Calculations on Mg4RhCu (space group P4/mcc, #124) with r2SCAN yield a net magnetic moment μ of 0.00 Bohr magnetons per atom. With r2SCANh, we obtain for HgTiMoO6 (space group Pbcn) a high-frequency dielectric constant ε_∞ of 5.71, a min. optical phonon freq. (Γ point) of 19 cm-1 and a maximum zone-center phonon frequency with LO-TO splitting of 892 cm-1. With HSE06, we obtain for Bi(CO3)F (space group Amm2, #38) a computed bandgap of 5.58 eV. Calculations on L21 Fe2TiSn with r2SCAN+rVV10 yield a maximum magnetic moment on an individual atom of 0.96 Bohr magnetons, a spontaneous magnetization of 0.00 T and an absolute DOS spin polarization at E_F of 0.00 %. Calculations on Be6B2S (space group Immm, #71) with r2SCAN yield a volume per atom of 9.1 Å^3/atom. Calculations on Cs2MnZrNb2O6F6 (space group C2/m) with r2SCAN+U+rVV10 yield a density of 4.44 g/cm3. With r2SCAN, we obtain for Li2BeCl4 (space group Pnma, #62) a volume per atom of 18.8 Å^3/atom. With isotropic Eliashberg theory in r2SCAN, we obtain for LuSc3Mo4C8 (space group P-3m1, #164) a T_c (iso. Eliashberg, r2SCAN) of 38.8 K. With r2SCAN, we obtain for Be7SiN6 (space group P4_2/nnm, #134) a volume per atom of 7.1 Å^3/atom. Calculations on C22H3 (space group P-1, #2) with r2SCAN+rVV10 yield a density of 2.17 g/cm3 and an energy above the lowest-energy combination of other phases of 38 meV/atom. Calculations on Ca2AgTaO6 (space group P21/m) with Boltzmann transport with scattering in proportion to the density of states (r2SCAN's bands fitted to HSE06's, with spin-orbit coupling) yield a S (n-type, 10²¹ cm⁻³, 600 K, 1/τ ∝ DOS) of -77 uV/K and a p-type Seebeck coefficient S (p = 10²¹ cm⁻³, T = 600 K, τ⁻¹ ∝ DOS) of 130 uV/K. Calculations on Rb2MgMnF6 (space group Fm-3m) with r2SCAN+U yield a shear modulus of 41 GPa and a Young's modulus (Y) of 104 GPa. Calculations on Lu3Au3Bi4 (space group I-43d, #220) with r2SCAN yield a net magnetic moment μ of 0.00 Bohr magnetons per atom. Calculations on Ca2Rh3In (space group P63/mmc) with r2SCAN yield a density of 7.29 g/cm3, an energy above the lowest-energy combination of other phases of 22 meV/atom, a cohesive energy per atom of 4.33 eV atom⁻¹ and a Fermi-level density of states of 0.57 per eV per atom. Calculations on Hf6Os5Hg (space group P4/mmm, #123) with PBEsol yield a formation energy per atom of -0.56 eV atom⁻¹. Calculations on diiron nitride (Fe2N) (space group P-3m1, #164) with r2SCAN yield a formation energy per atom of -0.01 eV atom⁻¹. In the lab, Fe2N (phase not stated) shows a formation enthalpy of -3.8 kJ/mol, or -0.0131 eV/atom (298 K).